DFT results

According to r2SCAN, monoclinic BaSi(PO4)2 (C2/m) has an a-axis lattice thermal conductivity at 600 K (r2SCAN, phonon BTE) of 2.87 W m-1 K-1, a b-axis lattice thermal conductivity at 600 K from the Boltzmann transport equation with r2SCAN of 4.30 W m-1 K-1, a lattice thermal conductivity along the c axis at 600 K (BTE, r2SCAN) of 1.66 W m-1 K-1, a cutoff MFP giving half of the total lattice thermal conductivity at 600 K by the BTE with the r2SCAN meta-GGA of 2.3 nm, an average LTC at 600 K excluding isotope scattering, from r2SCAN Boltzmann transport calculations of 2.94 W m-1 K-1 and a four-phonon scattering fraction for heat-carrying modes at 600 K from the Boltzmann transport equation with r2SCAN of 18.0 %.
At the r2SCAN level, kappa-Al2O3 shows an a-axis lattice thermal conductivity at 600 K (r2SCAN, phonon BTE) of 5.85 W m-1 K-1, a b-axis lattice thermal conductivity at 600 K from the Boltzmann transport equation with r2SCAN of 4.56 W m-1 K-1, a lattice thermal conductivity along the c axis at 600 K (BTE, r2SCAN) of 4.19 W m-1 K-1, a cutoff MFP giving half of the total lattice thermal conductivity at 600 K by the BTE with the r2SCAN meta-GGA of 11.4 nm, an average LTC at 600 K excluding isotope scattering, from r2SCAN Boltzmann transport calculations of 4.89 W m-1 K-1 and a four-phonon scattering fraction for heat-carrying modes at 600 K from the Boltzmann transport equation with r2SCAN of 19.0 %.